When ordered Cs<sub>0.5</sub>Rb<sub>1.5</sub>Te [P-4m2, No. 115] is calculated with r2SCAN-L, the average electron effective mass is 0.33 mₑ. We ran TASK on Au2Sc2SeS3 [Cm] and found that its average electron effective mass is 1.34 mₑ. We ran r²SCAN on Zn4SSeTe2 [#160] and found that its average electron effective mass is 0.15 mₑ. When Pb<sub>2</sub>GeO<sub>4</sub> [P1, No. 1] is calculated with rVV10, the average electron effective mass is 0.97 mₑ.